formula  symmetry  system  method  remark  result
bromellite (beryllium oxide)  -  Ti at an interstitial site (Ti$_\text{i}$), in the energetically most favorable arrangement on its migration route  HSE  not checked against measurements  relaxation volume of the defect with charge +2, electron chemical potential at the VBM 19.3 Å3; relaxation volume for q = +2, E$_F$ at the CBM 35.3 Å3
sphalerite (zinc sulfide)  -  La at an interstitial site (La$_\text{i}$), in the energetically most favorable arrangement on its migration route  HSE  not checked against measurements  relaxation volume of the defect with charge +3, electron chemical potential at the VBM 46.5 Å3; relaxation volume for q = +3, E$_F$ at the CBM 76.9 Å3
HZO  Pc, monoclinic  Ta–Y defect pair (Ta$_\text{Hf}$–Y$_\text{Zr}$), ordered alloy, ground-state structure in each charge state  DD-r2SCAN  not checked against measurements  relaxation volume of the defect with charge 0 3.0 Å3; dE_f/dε for biaxial strain in the (001) plane, tension positive, q = 0 -54 meV/%; strain derivative of the defect formation energy under uniaxial tension along [100], charge state 0 -16 meV/%
wurtzite GaN  P63mc  Sn on Ga's site next to interstitial N, in its lowest form at each charge  HSE  the pair may not be bound; not checked against measurements  relaxation volume of the defect with charge +2, electron chemical potential at the VBM 20.2 Å3; relaxation volume for q = +2, E$_F$ at the CBM 32.4 Å3; dΔE_f/dε for (001) in-plane biaxial strain (positive in tension), q = +2, ε$_F$ = 0 at the VBM -486 meV/%; rate of change of the formation energy with uniaxial-stress tensile strain along [100], q = +2, Fermi energy at the valence band edge, lowest value over orientations -190 meV/%; upper limit over orientations of the formation energy vs. tensile strain slope, uniaxial stress along [100], charge +2, Fermi energy at the valence band edge -116 meV/%
4H-silicon carbide  P6$_3$mc, hexagonal  Cl–P defect pair (Cl$_\text{C}$–P$_\text{Si}$), ground-state structure at each charge state q  r²SCAN  not checked against measurements  relaxation volume of the defect with charge 0 12.5 Å3; dE_f/dε for biaxial strain in the (001) plane, tension positive, q = 0 -267 meV/%; dE_f/dε for uniaxial stress ∥ [100] (ε > 0 in tension, q = 0, min. over orientations) -123 meV/%; strain sensitivity of the defect formation energy under [100] uniaxial tensile stress, signed maximum over orientations (q = 0) -75 meV/%
α-Al2O3  R-3c  C on Al's site next to Zn on Al's site, in its lowest form at each charge  DD-r2SCAN  not checked against measurements  relaxation volume of the defect with charge -1, electron chemical potential at the VBM 4.8 Å3; relaxation volume for q = -1, E$_F$ at the CBM -3.3 Å3
monoclinic zirconia  -  C–Ga defect pair (C$_\text{O}$–Ga$_\text{Zr}$), ground-state structure at each charge state q  HSE  not checked against measurements  relaxation volume of the defect with charge +1, electron chemical potential at the VBM 1.1 Å3; relaxation volume for q = +1, E$_F$ at the CBM 0.5 Å3; dΔE_f/dε for (001) in-plane biaxial strain (positive in tension), q = +1, ε$_F$ = 0 at the VBM -148 meV/%; formation energy change per unit tensile strain under [100] uniaxial stress, q = +1, E$_F$ at the valence band maximum -101 meV/%
c-boron nitride  -  Ni at an interstitial site (Ni$_\text{i}$), in the energetically most favorable arrangement on its migration route  GGA-PBEsol  not checked against measurements  relaxation volume of the defect with charge 0 14.9 Å3